First-principles data

We ran GGA-PBEsol on a (100)-oriented HfVO4 surface in Cmmm, no. 65 (slab thickness = 6.5 Å) and found that its mean nearest-neighbor separation is 1.872 angstrom, its slab thickness between the outermost nuclei is 6.311 angstrom and its smallest interatomic separation is 1.714 angstrom.

We ran GGA-PBE on a (11-20)-oriented HgCd2S2Se surface in P3m1, no. 156 (slab thickness = 4.3 Å) and found that its mean nearest-neighbor separation is 2.513 angstrom, its slab thickness between the outermost nuclei is 2.829 angstrom and its smallest interatomic separation is 2.484 angstrom.

When the (001) surface of B19 TiPd in Pmma (9.8 Å film) is calculated with GGA-PBE, the mean nearest-neighbor separation is 2.712 angstrom, the slab thickness between the outermost nuclei is 7.593 angstrom and the smallest interatomic separation is 2.702 angstrom.

When the (11-20) surface of γ-MoC in P-6m2 (5.8 Å film) is calculated with GGA-PBEsol, the mean nearest-neighbor separation is 2.078 angstrom, the slab thickness between the outermost nuclei is 4.125 angstrom and the smallest interatomic separation is 2.016 angstrom.

When a sheet of rucklidgeite (PbBi2Te4) in R-3m (1 layer) is calculated with rev-vdW-DF2, the mean nearest-neighbor separation is 3.142 angstrom, the height difference Δz between the highest and lowest atoms is 11.41 angstrom and the unit-cell parameter a is 4.438 angstrom.

When a (100)-oriented PtPdGeSi surface in Pmn2_1, no. 31 (slab thickness = 7.2 Å) is calculated with GGA-PBE, the mean nearest-neighbor separation is 2.433 angstrom, the slab thickness between the outermost nuclei is 5.706 angstrom and the smallest interatomic separation is 2.385 angstrom.

When a (010)-oriented TiVO4 surface in Cmmm, no. 65 (slab thickness = 13.1 Å) is calculated with GGA-PBE, the mean nearest-neighbor separation is 1.872 angstrom, the slab thickness between the outermost nuclei is 12.47 angstrom and the smallest interatomic separation is 1.783 angstrom.

We ran GGA-PBE on the (111) surface of ferrite (Fe) (slab thickness = 4.1 Å) and found that its mean nearest-neighbor separation is 2.340 angstrom, its slab thickness between the outermost nuclei is 3.117 angstrom and its smallest interatomic separation is 2.315 angstrom.

We ran GGA-PBE on the (111) surface of Mo in Im-3m (7.3 Å film) and found that its mean nearest-neighbor separation is 2.595 angstrom, its slab thickness between the outermost nuclei is 5.941 angstrom and its smallest interatomic separation is 2.501 angstrom.

We ran GGA-PBEsol on a (101)-oriented CdIn2Se4 surface in I-42m, no. 121 (slab thickness = 5.2 Å) and found that its mean nearest-neighbor separation is 2.602 angstrom, its slab thickness between the outermost nuclei is 3.729 angstrom and its smallest interatomic separation is 2.569 angstrom.

We ran GGA-PBE on the (110) surface of W2AlSi3 in P4mm (4.6 Å film) and found that its mean nearest-neighbor separation is 2.561 angstrom, its slab thickness between the outermost nuclei is 2.851 angstrom and its smallest interatomic separation is 2.537 angstrom.

We ran GGA-PBE on a (101)-oriented CuAl2-type AgIn2 surface (slab thickness = 11.2 Å) and found that its mean nearest-neighbor separation is 2.923 angstrom, its slab thickness between the outermost nuclei is 9.838 angstrom and its smallest interatomic separation is 2.888 angstrom.